Experiment gives TaC (Fm-3m) a formation enthalpy of -35 kcal/mol (298 K).
Q: What does LDA give for TaC (P63/mmc) (started as NiAs type)?
A: The ΔE_f is -0.3 eV per atom.

Task: estimate the WC result for Hg3I3Sb (Pm) (remark: doubtful: it includes the strain energy of another functional's geometry).
Answer: ΔE_f -0.3 eV per atom

Q: What does HSE06 give for Ag3Ca2Ga (R-3m)?
A: The ΔE_f is -0.3 eV per atom.

Task: estimate the HSE06 result for Cd2PbSe4Sn (Pmmm) (remark: doubtful: it includes the strain energy of another functional's geometry).
Answer: ΔE_f -0.5 eV per atom

Task: estimate the BEEF-vdW result for Cu6Rh (R-3m).
Answer: ΔE_f 0.0 eV per atom

Task: estimate the r2SCAN result for SnTe2 (Pnnm) (remark: doubtful: it includes the strain energy of another functional's geometry).
Answer: ΔE_f -0.1 eV per atom

Q: What does vdW-DF3-opt1 give for Cl5Rb2SeV (I4mm)?
A: The ΔE_f is -1.6 eV per atom.

Task: estimate the r2SCAN result for AlCuSe2 (Pmn2_1).
Answer: ΔE_f -0.7 eV per atom

Q: What does BEEF-vdW give for Ba6NiZn (P-31c)?
A: The ΔE_f is -0.1 eV per atom.

Task: estimate the mBEEF result for AgF6LiRb (P-31c) (remark: doubtful: it includes the strain energy of another functional's geometry).
Answer: ΔE_f -2.0 eV per atom

Task: estimate the mBEEF result for Cr2HfN (Cmmm).
Answer: ΔE_f -0.3 eV per atom

Task: estimate the PBEsol result for Al6CuPt3Ti2 (Cmmm).
Answer: ΔE_f -0.7 eV per atom

Task: estimate the r2SCAN result for CaRu4Sb12 skutterudite (remark: doubtful: it includes the strain energy of another functional's geometry).
Answer: ΔE_f -0.3 eV per atom

Q: What does PBEsol give for AgIn8Bi2 (C2/m)?
A: The ΔE_f is 0.0 eV per atom.

Task: estimate the HSE06 result for AsLiNa5Sb (R3m).
Answer: ΔE_f -0.5 eV per atom

Task: estimate the r2SCAN result for cubic perovskite O3SrTa.
Answer: ΔE_f -3.1 eV per atom

Q: What does r2SCAN give for Cr3Hf2N7Ti2 (R3m) (remark: doubtful: it includes the strain energy of another functional's geometry)?
A: The ΔE_f is -1.4 eV per atom.

Task: estimate the HSE06 result for CaI6Li2Mg (R3).
Answer: ΔE_f -1.5 eV per atom

Q: What does LDA give for H12N3OPSn6 (R3m) (remark: doubtful: it includes the strain energy of another functional's geometry)?
A: The ΔE_f is 0.1 eV per atom.

Q: What does HSE06 give for Be2HgMgTe4 (R3m)?
A: The ΔE_f is -0.5 eV per atom.

Q: What does MACE-MPA-0 (machine-learned potential) give for As3Mg2PSn2 (Pm)?
A: The ΔE_f is -0.3 eV per atom.

Q: What does PET-OMat-S (machine-learned potential) give for AlLaMgY (P4mm)?
A: The ΔE_f is -0.3 eV per atom.

Q: What does LDA give for C10H10F6IN2P (C2/m) (remark: doubtful: it includes the strain energy of another functional's geometry)?
A: The ΔE_f is -0.8 eV per atom.

Task: estimate the LDA result for Pb5Cd2Se2Te5 (R3m) (remark: doubtful: it includes the strain energy of another functional's geometry).
Answer: ΔE_f -0.4 eV per atom